Simulation summary

Within DFT (r2SCAN), a zirconium–germanium defect pair (Zr_Al–Ge_Al) in 2H-aluminum nitride (in the q = 0 charge state) (remark: such values missed their lab check) is found to have an initial-state chemical shift of the nitrogen 1s binding energy for one atom 2.0 Å from the centre of the defect, referenced to the perfect lattice of -1.17 eV, an initial-state chemical shift of the nitrogen 1s binding energy for one atom 2.2 Å from the centre of the defect, referenced to the perfect lattice of 0.29 eV, a mean initial-state N 1s binding energy shift of 2 atoms at 2.6 Å from the defect centre, relative to the pristine crystal of 0.28 eV, a mean initial-state N 1s binding energy shift of 2 atoms at 3.0 Å from the defect centre, relative to the pristine crystal of 0.59 eV, an initial-state chemical shift of the nitrogen 1s binding energy for one atom 3.3 Å from the centre of the defect, referenced to the perfect lattice of 0.28 eV and an initial-state chemical shift of the nitrogen 1s binding energy for one atom 3.4 Å from the centre of the defect, referenced to the perfect lattice of -0.14 eV.
A vacancy–sulfur defect pair (Vac_Ga–S_N) in wurtzite gallium nitride (charge -1, spin 1/2, about C1 symmetry, nucleus: N with 3 Ga at 1.93 to 1.94 Å, with the most spin) was studied in r2SCAN on HSE06 geometries, where its ¹⁴N quadrupole coupling constant e²qQ/h equals 3.80 MHz and its site spin magnetisation (Voronoi-cell integration) equals 0.815 electrons.
Within optB88-vdW//rev-vdW-DF2, the reaction Si2Cl6* → 2 SiCl3* on Si-terminated tetragonal MoSi2(112) precovered with 16.9 Si per nm² (simulation cell of 1.24 nm² in the surface plane) (remark: the same calculation in rev-vdW-DF2 missed its lab check on clean surfaces' barriers; the layer has a lower arrangement that the search missed; the surface itself rearranges; counts from the reactant's rearranged layer; a lower path, on which other bonds change too, may exist; the clean surface's value is doubtful; DFT didn't follow the whole path) is found to have a transition-state energy relative to that on the clean surface, both referenced to the gas phase of 0.18 eV.
A Hf atom (bonded to 4 N, and to Cl of the surface) of intact adsorbed Hf(NMe2)4 on chlorine-passivated Si0.5Ge0.5(100)-2×1 surface (one Cl on each dimer atom) (adsorption density 0.82 nm⁻²) was studied in HSE06 ΔSCF on r2SCAN+rVV10 geometries (remark: its lab check passed, but had no case like this; one random arrangement of the alloy; its calibration, in a metal, may not carry over; at best metastable, as a reacted form is lower; less sure for a transition metal in a compound), where its Hf 4f7/2 core ionization energy (relative to the vacuum level of the surface with no adsorbate, calibrated using one experimental peak) equals 21.10 eV.
a 3-atom Mg cluster on 4H-SiC(0001), with one H on each top Si atom (unreacted with the surface) was studied in rev-vdW-DF2 (remark: the same calculation in r2SCAN+rVV10 missed its lab check), where its E(heaped or upright) − E(flat-lying) equals 0.18 eV.
oxygen-vacancy–nitrogen complex near the amorphous SiO2/amorphous InGaZnO4 interface (model no. 2) (d_int = 6.6 Å (in a-InGaZnO4, from interface #1)) was studied in TASK (remark: one site in one model; shallow levels aren't counted; the passivant doesn't stay bonded at the defect; the defect moves or rebonds away from this site; includes a wider rearrangement of the stack; a more oxidized form may be more stable), where its stable charge state q at EF = EV (amorphous InGaZnO4) equals 5 e.
Within HSE06-D3(BJ)//r2SCAN+rVV10 with a CCSD(T) cluster correction, the etch step H(g) → H (on the site's own Si), with the surface's Si-C parted (the first reaction of H• near the Si-O back bond of (*CH2)2(*O)SiF; CH2 in place of two of the site's O neighbours) on α-cristobalite SiO2(101) surface with 4.9 single silanols/nm² (periodic slab with a lateral area of 1.63 nm²) (remark: not checked against measurements) is found to have an initial-state adsorption energy Ead (negative for binding) of -0.07 eV and a ΔE_rxn from isolated reactants to product of 0.16 eV.
One impact of a neutral 25 eV Kr atom on free monolayer of h-BN (incident along the normal, aimed at a point 0.1 Å from the highest B atom, on a line that passes 0.10 Å from B at the top and 1.38 Å from N at the top, slab at 0 K, at the moment of the greatest force on the projectile) was studied in RPBE on r2SCAN geometries (remark: not checked against measurements; one trajectory, not a mean), where its potential energy relative to the slab at rest and the projectile at infinity equals 10.26 eV.
Within DFT (r2SCAN), Ge on Si's site next to S on Si's site in diamond cubic Si (Fd-3m) (net spin 1 μB at charge +1 and 0 μB at charge 0) (remark: such values missed their lab check) is found to have an emission linewidth at 0 K for electron capture by the +1 charge state of 0.05 eV and an emission FWHM at 0 K for hole capture in charge state 0 of 0.04 eV.
a Si dangling bond (backed by two Si and one O) with added H near the interface of SiO2 on Si0.75Ge0.25(001) strained to Si (0.8 Å from interface 2 on the Si0.75Ge0.25 side) was studied in HISS (remark: one site in one model; shallow levels aren't counted; a lower structure may be missing), where its stable charge state across the Si0.75Ge0.25 band gap equals 0.00 e.
Within ωB97M-V//ωB97X-D3(BJ), the gas-phase ligand-exchange reaction Pt(acac)2 + SiCl4 → Pt(acac)Cl + SiCl3OC(CH3)(CHC(CH3)(O)) (acac: acetylacetonate) (remark: not checked against measurements) is found to have a ΔHTS (298 K, singlet, step 2 of 2, vs. separated reactants) of 68.6 kJ/mol.
A Ga atom (bonded to 4 O; 4.00 Å from the defect) at an O vacancy (charge 0; the missing O was bonded to 3 Ga; nearest metals Ga at 1.5 Å, Ga at 1.6 Å, Ga at 2.1 Å, Ga at 3.2 Å and Ga at 3.4 Å) in glassy Ga2O3 was studied in DFT (r2SCAN) (remark: such values missed their lab check; a learned potential made the glass), where its NQCC C_Q for Ga-71 equals -18.6 MHz and its asymmetry parameter η of the electric field gradient tensor equals 0.43.
Within RPBE, a regular Si-N bond near the interface of Si3N4 on Si(001) (1.8 Å into the amorphous Si3N4 from interface 1, total charge 0, reaction: among the atoms of Si-N + H2O, a step that breaks Si-N and O-H and forms Si-O and N-H) (remark: one path at one site in one model; a more direct path may be much lower; not checked against measurements) is found to have an activation energy of the forward reaction of 1.14 eV and an activation energy for the reverse reaction, Ea,r of 1.26 eV.
Within DD-PBE0, substitutional Cl at the O site in a-InGaZnO with In:Ga:Zn = 1:2:1 (averaged across sites) (remark: a learned potential made the glass; not checked against measurements; a lower hop is often missed; one hop doesn't show how mobile it is) is found to have a lowest single-jump migration energy of Cl (charge +1) of 2.16 eV.
Within transition-state theory on r2SCAN+rVV10, one CH4 molecule in amorphous GeS2 (at one cell's bottleneck, centred 2.28 Å from the nearest atom of the undisturbed glass, closest contact H to S 2.67 Å) (remark: not checked against measurements; a learned potential made the glass; what the saddle joins is unconfirmed; the barrier is only a lower bound for its path; one of the path's saddles is unconfirmed, so the barrier may be too low; uncertain by an order of magnitude or more; a real film may be far more permeable) is found to have a log10 permeability coefficient (mol m⁻¹ s⁻¹ Pa⁻¹) for that cell at 25 °C, dilute gas of -29.0, a log10 permeability coefficient (mol m⁻¹ s⁻¹ Pa⁻¹) for that cell at 200 °C, dilute gas of -23.8 and a log10 permeability coefficient (mol m⁻¹ s⁻¹ Pa⁻¹) for that cell at 400 °C, dilute gas of -21.0.
Within r2SCAN on r2SCAN+rVV10 geometries, a freestanding anatase-phase (I41/amd) TiO2 nanosheet with (100) faces and 8 cation layers (2×1 lateral cell, per face 2 × 3 O taken out and 2 × 2 N put in their place, per 72 Å² cell) (remark: not checked against measurements) is found to have a surface energy (mean of both faces, relative to the crystal and free NH3 and H2O at 0 K) of 2.94 J m⁻², a total energy change from the clean film per replacement of 3 O by 2 N, with NH3 uptake and H2O release (exothermic if negative) of 4.847 eV and a magnitude of the vacuum potential step across the slab of 0.00 eV.